Calculated properties

Within DFT-r2SCAN, tetragonal SrAl2S4 (space group I422) is found to have an incompressibility of 40 GPa.
Within DFT-PBEsol, trigonal Pb3Zn3S2Se4 (space group P-3m1) is found to have an E_form of -0.45 eV/atom.
Within rev-vdW-DF2, hexagonal W2MoS4Se2 (space group P-6m2) is found to have an atomic volume of 19.4 Å3/atom.
cubic Ni2CuIn (space group Fm-3m) was studied in DFT-r2SCAN, where its density of states within about 0.2 eV of the Fermi energy equals 0.593 states/eV per atom and its average electron speed at the Fermi level equals 5.060 10⁵ m/s.
Within BEEF-vdW, orthorhombic Ca2CoCuO4 (space group Cmmm) is found to have a net magnetization of 0.26 μB per atom.
Within DFT-r2SCAN, Sn3Cd3S2Te4 (space group Pm) is found to have a density of states within about 0.4 eV of the Fermi energy of 0.144 states/eV per atom.
trigonal BaMnWO6 (space group P312) was studied in DFT-r2SCAN, where its incompressibility equals 104 GPa.
Within DFT-r2SCAN, CrB-type ScSi (at 2 GPa) is found to have a theoretical bandgap of 0.00 eV. Measurements on ScSi (Cmcm) at ambient pressure find a band gap of 0 eV (metallic, no gap).
tetragonal KV2S2O (space group P4/mmm) was studied in PBEsol+DMFT, where its largest lasting magnetic moment of any d shell in the paramagnetic regime equals 2.109 Bohr magnetons and its largest instantaneous d-shell magnetic moment equals 2.475 Bohr magnetons.
Within BEEF-vdW, cubic Mn2FeAs (space group F-43m) (+1% biaxial strain in the (110) plane) (remark: doubtful) is found to have a theoretical bandgap of 0.00 eV.
Within DFT-r2SCAN, rhombohedral Al6BAs7 (space group R3m) (+0.75% biaxial strain in the (0001) plane) is found to have a me* of 0.11 m_0.
Within DFT-HSE06, tetragonal Fe2InSi (space group P4/mmm) (remark: doubtful: the cell isn't fully relaxed) is found to have an E_form of 0.23 eV/atom.